Simulation summary

r²SCAN+SOC gives electrons in the conduction band of InAgCaF6 (P4_2nm) a peak τ-scaled power factor σS²/τ at 300 K of 3.1 ×10¹⁰ W/(m K² s), a peak τ-scaled power factor σS²/τ at 600 K of 8.9 ×10¹⁰ W/(m K² s) and a peak τ-scaled power factor σS²/τ at 900 K of 16 ×10¹⁰ W/(m K² s).

r²SCAN+SOC gives p-type carriers in double perovskite AlSr2SbO6 a peak τ-scaled power factor σS²/τ at 300 K of 31 ×10¹⁰ W/(m K² s), a peak τ-scaled power factor σS²/τ at 600 K of 64 ×10¹⁰ W/(m K² s) and a peak τ-scaled power factor σS²/τ at 900 K of 83 ×10¹⁰ W/(m K² s).